Computed values

CoPSe in Pca2$_1$, point defect Si$_{\mathrm{P}}$, substitution level 1/8 by LDA => computed widest gap near the Fermi level 0.657 eV, computed gap between filled and empty levels 0.000 eV
Cd5Zn3S6Te2 in R3m by r²SCAN => lattice constant a 4.125 Å, lattice constant c 82.38 Å